Crystal  Case  Functional  Remark  Result
β-Si3N4(0001) with 6.0 OH and 6.0 NH per nm²  reaction O-H* + MoCl5 → O-MoCl4* + HCl at a full inhibitor layer of (dimethylamino)trimethylsilane (bound by SiMe3(NMe2) + H* → SiC3H9* + C2H7N; 2.0 per nm²), 1.50 nm² cell  optB88-vdW//r2SCAN+rVV10  not checked against measurements; from a constrained structure, not a true saddle; the slab has a lower form  transition-state energy (relative to the separated reactants) 1.39 eV; activation barrier (from the adsorbed state) 1.98 eV; shift of the transition-state energy by the inhibitor (inhibited less uninhibited surface, each at its best site) 1.41 eV
amorphous InGaZnO4 with 6.9 OH per nm²  full inhibitor layer of aniline (bound by aniline + OH* → C6H6N* + H2O), 1.16 nm² cell, 4.3 molecules per nm²  r2SCAN+rVV10  one patch of a glass that a learned potential made; sensitive to the site; the slab has a lower form  diameter of the widest opening once the most weakly held molecule is removed 2.6 Å; fraction of the surface covered by the molecules' van der Waals spheres 0.92; diameter of the widest opening 2.0 Å; mean height of the molecules' top atoms above the surface 4.6 Å
polar o-phase of ZrO2 (Pca2₁)  (111) film at -2% biaxial strain, lowest unconstrained path found for polarization reversal in 32 formula units  HSE06 on r2SCAN+rVV10 geometries  -  calculated band gap (at the transition state) 5.64 eV
the gas-phase reaction Ag(OH) → Ag + OH  -  r2SCAN-D4//PBE0-D3(BJ)  not checked against measurements  bond dissociation enthalpy at 298 K 230.6 kJ/mol
O vacancy holding two H in amorphous In-Zn oxide (In:Zn = 1:3)  mean over sites  DD-PBE0  a learned potential made the glass; not checked against measurements  reaction energy per H of filling the vacancy from H2 gas (negative if favourable) (charge 0 when empty and 0 when filled, Fermi level at the conduction band minimum) 0.18 eV; reaction energy per H of filling the vacancy from H2 gas (negative if favourable) (charge +2 when empty and 0 when filled, Fermi level at the conduction band minimum) 0.17 eV
pristine W(110)  bis(cyclopentadienyl)dimethylhafnium adsorbed on a full inhibitor layer of acetic acid (bound by AcOH → C2H3O2* + ½ H2; 7.4 per nm²), less one molecule per cell,, 1.48 nm² cell, gas at 10 Pa  transition-state theory on r2SCAN+rVV10  not checked against measurements; with estimated vibrations  log10 of the equilibrium fractional coverage by the intact molecule, ignoring reactions (250 °C) -10.1
neutral B atom interacting with a neutral Mn atom in vacuum  lowest electronic state found, relative to the separate atoms  scalar-relativistic Hartree-Fock  not checked against measurements  interaction energy (0.1 Å apart) 9067.9 eV; interaction energy (0.125 Å apart) 6351.4 eV; interaction energy (0.15 Å apart) 4662.8 eV; interaction energy (0.2 Å apart) 2712.0 eV; interaction energy (0.25 Å apart) 1681.4 eV; interaction energy (0.3 Å apart) 1100.1 eV
molybdenum cluster containing 5 atoms, supported on copper(111)  lowest flat-lying form  r2SCAN+rVV10  -  shortest Mo-Mo distance within the cluster 2.12 Å; shortest distance to a surface Cu atom 2.55 Å; net Bader charge on the cluster 1.03 e; net Hirshfeld spin moment on the cluster 0.6 μB; adhesion energy against the free cluster frozen in this shape (positive if bound) 10.60 eV
wurtzite AlN with Y on 16.7% of the cation sites  (0001) film at +1% biaxial strain, one quasi-random Al40Y8N48 cell, lowest unconstrained path found for polarization reversal in 48 formula units  r2SCAN+rVV10  not checked against measurements  switching barrier 61.7 meV per formula unit
bare Mo(110)  reaction Mo(PhEt)2 → Mo(PhEt)* + PhEt* (Mo(PhEt)2 = bis(ethylbenzene)molybdenum) at a full inhibitor layer of acetylacetone (enol) (bound by Hacac → C5H7O2* + ½ H2; 3.3 per nm²), less one molecule per cell,, 1.54 nm² cell  optB88-vdW//r2SCAN+rVV10  not checked against measurements; from a constrained structure, not a true saddle; the top may be a constrained point on the way into the layer  transition-state energy (relative to the separated reactants) 2.08 eV; shift of the transition-state energy by the inhibitor (inhibited less uninhibited surface, each at its best site) 5.01 eV
4H-SiC  carbon vacancy defect neighboring a silicon vacancy defect, 4H polytype, charge +1, spin 3/2, on the hexagonal site of C and the hexagonal site of Si, about C3v symmetry, nucleus: Si with 4 C at 1.85 to 1.89 Å, 1.85 Å from the atom with the most spin, mean of 3 alike  DD-PBE0 on HSE06 geometries  a state with opposed spins is lower; not HSE06's ground state; the isotropic part lacks core polarization  isotropic ²⁹Si hyperfine coupling a 9.64 MHz; axial ²⁹Si hyperfine coupling b (A∥ = a + 2b) 0.08 MHz
corundum (Al2O3)  substitutional germanium impurity at the aluminum site, charge -2, spin 1/2, about C3 symmetry, nucleus: Al with 6 O at 1.86 to 1.97 Å, 3.21 Å from the atom with the most spin  r2SCAN on HSE06 geometries  this charge is never the stable one; the isotropic part lacks core polarization  isotropic ²⁷Al hyperfine coupling a -3.93 MHz; axial ²⁷Al hyperfine coupling b (A∥ = a + 2b) 0.52 MHz